Calculated properties

Mn(HSO₄)(H₂O)₅⁺ (aq), octahedral, sextet, ligand bound by 1 sulfuryl O, protonated at sulfuryl O; ligand, in any protonation state: sulfate
functional: ωB97M-V/SMD//B3LYP-D4 with 12 explicit outer waters
net intrinsic atomic orbital charge of the outer-sphere water molecules: 0.46 e

one excess H₂O, molecular or hydrolysed into two hydroxyls, in a-GaZnO (Ga:Zn = 1:1), at a site beside a void where it rests at charge 0 as two hydroxyls, with O bonded to Zn at 2.01 Å, Zn at 2.04 Å, Zn at 2.07 Å, and O bonded to Zn at 1.95 Å, Zn at 1.97 Å, Zn at 2.15 Å, Fermi level at the conduction band minimum, against water vapour
functional: r²SCAN
remark: a learned potential made the glass; not checked against measurements, and a related check on crystals missed; without dispersion; one site in one model; includes a lasting rearrangement of the glass
E^f (q = 0): -1.71 eV

Pt(111) clean surface, reaction OMe* → H2C=O* + H* (ligand's decomposition on a metal; following MeOH → OMe* + H), in-plane supercell area 1.07 nm²
functional: r2SCAN+rVV10
remark: its electronic state is in doubt
TS bond length of the C–H bond that is cleaved: 1.54 angstrom
lower-bound estimate of the transition structure's imaginary frequency: 600 1/cm

transition state for P diffusion into Rh(100), 1.7 phosphorus atoms per square nanometre, between its most stable site on the surface and its most stable site 2.15 to 4.3 Å down
functional: rev-vdW-DF2
remark: the saddle leads to a state with a displaced host atom
lower transverse-mode frequency of phosphorus in the rigid-lattice approximation: 422 1/cm
frozen-host vibration frequency of the phosphorus atom for the harder of its two modes transverse to the path: 507 1/cm

normal-density SiO₂ continuous random network generated by bond switching, reaction Si-O + H2 → Si-H + H-O of one molecule with one Si-O bond, single 1.64 Å bond picked for low TS energy, attacked Si 4-fold coordinated by O, leaving O 2-fold coordinated by Si, bond angle at that O 129°
functional: r2SCAN on r2SCAN+rVV10 geometries
remark: the same calculation in r2SCAN+rVV10 missed its lab check on reaction energies; the glass is a bond-switching model
net reaction energy E_rxn (reference: molecule in vacuum and empty glass matrix, negative values favorable): 1.26 eV

ferroelectric lithium metatantalate [R3c], Pd dopant on a Ta site (PdTa)
functional: HSE
shortest Pd–O bond length, q = -1: 1.96 angstrom
Pd off-site displacement, q = -1: 0.10 angstrom
shortest Pd–O bond length, q = -2: 2.00 angstrom
Pd off-site displacement, q = -2: 0.11 angstrom
shortest Pd–O bond length, q = -3: 2.15 angstrom
Pd off-site displacement, q = -3: 0.13 angstrom

bare Cu(100) surface, ordered monolayer of the alcohol C8H18O (R-OH → RO* + ½ H2, R = octyl)
functional: optB88-vdW on rev-vdW-DF2 geometries
remark: not checked against measurements; a small difference, which magnifies errors
differential reaction energy per molecule from 3.94 to 4.51 molecules/nm² (negative = favorable): -1.6 eV
differential reaction energy per molecule from 4.51 to 5.26 molecules/nm² (negative = favorable): -1.5 eV

corundum (aluminium oxide), Ta dopant on an Al site (TaAl), total spin moment of 1 μB in the -3 charge state and 0 μB in the -4 charge state, with a metastable structure in the -3 charge state
functional: r2SCAN + one-dimensional multiphonon theory with HSE06 coupling
remark: one charge is never the lowest (negative U); an unsure charge correction; other routes probably dominate; the repulsion is overstated; such values missed their lab check badly, and real capture can be far faster
electron trapping cross-section at 300 K, direct multiphonon mechanism, trap charge -3 before capture: 2.7e-23 cm²

reaction Al(acac)I* → Al(acac)* + I* on Al-terminated NiAl(100), acac: acetylacetonate
functional: r2SCAN+rVV10//rev-vdW-DF2
remark: this method puts whole depositions too far uphill
reaction energy E_rxn, non-interacting separate adsorbates: 0.32 eV

the gas-phase protolysis TaH3Br2 + H2 → TaH4Br + HBr
functional: collision-limit rate theory on PW6B95-D3(BJ)//ωB97X-D3(BJ)
remark: the same calculation in ωB97M-V missed its lab check on rates; no saddle was found, and the real rate may be far lower
upper bound on log10(k∞/cm³ molecule⁻¹ s⁻¹) at 100 °C: -35.7
upper bound on log10(k∞/cm³ molecule⁻¹ s⁻¹) at 200 °C: -29.8
upper bound on log10(k∞/cm³ molecule⁻¹ s⁻¹) at 300 °C: -25.9
upper bound on log10(k∞/cm³ molecule⁻¹ s⁻¹) at 400 °C: -23.2

cubic ruthenium monoaluminide [Pm3̄m], free-standing 1.12 nm thick (111) film, thickness 13 atomic layers, two Al-terminated surfaces, plus an ordered top-side O adlayer, areal density 6.5 at./nm², T = 300 K, I ∥ [101̄]
functional: RPBE on rescaled r2SCAN geometries
remark: not checked against measurements
ballistic-limit G/W: 10.9 G₀/nm
area-specific ballistic conductance G_bal/A: 0.742 ×10¹⁵ S/m²
ballistic conductance per unit area relative to bulk: 0.559
σ/σ_bulk (same constant τ): 0.301
ballistic conductance normalized to the clean-film value in the same crystallographic direction: 1.06

F on O's site in amorphous In-Zn oxide (In:Zn = 1:2), at an O site originally bonded to In at 2.11 Å, In at 2.13 Å, In at 2.26 Å, In at 2.32 Å
functional: r²SCAN
remark: a learned potential made the glass; not checked against measurements; one site in one model; may include the glass's own relaxation; includes a lasting rearrangement of the glass
Fermi level, counted upwards from the conduction band minimum, at which the ion takes two electrons and parts into a neutral O vacancy and a distant ion (charge +1): 0.69 eV

otherwise uncovered Si₀.₅Ge₀.₅(001)-2×1, commensurate with the silicon lattice at −2.0% strain, reaction NH* → N* + H* (decomposition of an adsorbed fragment; the group's H moves to a surface Ge atom that is two bonds from its site) bridging the two atoms of one dimer (Si and Si), in-plane supercell area 2.36 nm²
functional: transition-state theory on rev-vdW-DF2//r2SCAN+rVV10
remark: r2SCAN+rVV10 missed its lab check on barriers; one random arrangement of the alloy
log10(k/s⁻¹) at 400 °C: 0.9
log10(k/s⁻¹) at 600 °C: 3.7
log10(k/s⁻¹) at 800 °C: 5.4
log10(k/s⁻¹) at 1000 °C: 6.6

alpha-quartz germanium oxide [P3₁21], Y-vacancy pair (YGe–VO), charge 0, spin 1/2, about C1 symmetry, nucleus: O with 2 Ge at 1.75 to 1.77 Å, 1.77 Å from the atom with the most spin
functional: DD-PBE0 on HSE06 geometries
remark: this charge is never the stable one
isotropic part of the ¹⁷O hyperfine tensor: -22.9 MHz
anisotropic ¹⁷O hyperfine coupling constant b (A∥ = a + 2b): -15.5 MHz
¹⁷O quadrupole coupling constant: -6.49 MHz
net spin within the atom's Voronoi cell: 0.083 electrons

ordered Hf₀.₅Zr₀.₅O₂ [Pc], C-W pair (CO–WHf), polar o-phase, (001) planes stacked Hf/Zr/Hf/Zr, q = -1, spin state S = 1/2, O site with a first shell of 1 Hf + 2 Zr at d_avg = 2.11 Å, local symmetry ~C1
functional: r2SCAN on HSE06 geometries
spin population summed over all C atoms: -0.06 electrons
spin population summed over all Hf atoms: 0.01 electrons
spin population summed over all O atoms: 0.21 electrons
spin population summed over all W atoms: 0.79 electrons
spin population summed over all Zr atoms: 0.04 electrons

reaction MoO2Br2(g) + 9 SiH2I2(g) → MoSi2(s) + 2 SiI3OH(g) + 4 SiHI3(g) + SiBr2(g) + 6 H2(g)
functional: rev-vdW-DF2
remark: this method missed its lab check, putting depositions too far uphill
electronic energy change of the reaction, ΔE: -3.07 eV
Gibbs reaction energy at 200 °C, all gases at 1 bar each: -4.23 eV
Gibbs reaction energy at 300 °C, all gases at 1 bar each: -4.47 eV
Gibbs reaction energy at 400 °C, all gases at 1 bar each: -4.73 eV

orthorhombic titanium disilicide [Cmcm], Pd dopant on a Si site (PdSi), lowest-energy inequivalent site
functional: r²SCAN
q_Bader(Pd): -0.92 e
magnetic moment on the Pd atom: 0 μ_B
relaxation volume ΔV_rel: 2.2 Å^3
closest Pd-Si contact: 2.47 angstrom
closest Pd-Ti contact: 2.75 angstrom

antipolar orthorhombic (Pbca) ZrO2 with Sr on 6.25% of the cation sites and Mo on 6.25% of the cation sites, stress-free, one quasi-random Zr28Sr2Mo2O64 cell
functional: GGA-PBEsol
remark: not checked against measurements
energy relative to the polar orthorhombic Pca2_1 phase: -6.9 meV per formula unit

glassy TiSi₂O₆, reaction Si-O + NH3 → Si-NH2 + H-O of one molecule with one Si-O bond, attack at the Si of one SiO4 unit, 1.63 Å bond taken as typical, leaving O shared by 2 Si with a bridging angle of 126°
functional: PBE0-D3(BJ) on r2SCAN+rVV10 geometries
remark: the same calculation in r2SCAN+rVV10 missed its lab check on reaction energies; a learned potential made the glass; other bonds change too; the search is unsure in glasses with a metal; counted from a lower form of the glass
net reaction energy E_rxn (reference: molecule in vacuum and empty glass matrix, negative values favorable): 0.72 eV

tetragonal hafnium dioxide [P4₂/nmc], cleavage on the (100) plane, tetragonal phase, slab split between planes separated by 1.79 Å, each face exposing both Hf and O
functional: r²SCAN
remark: on a k-mesh that may miss the band edges
calculated band-gap energy at an unrelaxed cleavage opening of 1.4 Å: 3.48 eV
calculated band-gap energy at an unrelaxed cleavage opening of 1.9 Å: 2.71 eV
calculated band-gap energy at an unrelaxed cleavage opening of 2.6 Å: 2.18 eV
calculated band-gap energy at an unrelaxed cleavage opening of 3.6 Å: 2.00 eV

cubic platinum dialuminide [Fm3̄m], free-standing 1.46 nm diameter [110] nanowire, longitudinal transport at 300 K, one 41-atom Al₂₇Pt₁₄ unit per period
functional: r²SCAN
remark: not checked against measurements
ballistic conductance at E − EF = -0.2 eV: 10.0 G₀
ballistic conductance at E − EF = -0.1 eV: 9.54 G₀
ballistic conductance at E − EF = +0.1 eV: 9.32 G₀
ballistic conductance at E − EF = +0.2 eV: 10.6 G₀

layered hexagonal (held flat) Zn₀.₆₇Mg₀.₃₃O with S on 2.08% of the anion sites, zero stress, one Zn₃₂Mg₁₆O₄₇S special quasirandom structure (SQS)
functional: GGA-PBEsol
remark: not checked against measurements
E − Ewz: 70.1 meV per formula unit

Cl-covered Si(111), reaction SiH4(g) + Cl* → SiH3* + HCl(g) (exchange with a surface group; the two bonds swap partners) at a surface Si atom, 1.15 nm² cell
functional: rev-vdW-DF2//r2SCAN+rVV10
remark: not checked against measurements; a lower path may exist
Ea (from the adsorbed state): 3.83 eV
ΔETS (vs. separated reactants): 3.68 eV
reverse barrier from the adsorbed products: 3.28 eV
overall kinetic barrier (largest E_later − E_earlier over all pairs of states, counting desorption): 3.83 eV

MoOF₄ adsorbed on Mo(110) already carrying 23.2 B adatoms per square nanometre, slab cell with a surface area of 1.12 nm²
functional: rev-vdW-DF2
shortest adsorbate-to-substrate F–B bond distance: 1.44 angstrom
longest Mo–F bond in the adsorbed species: 2.20 angstrom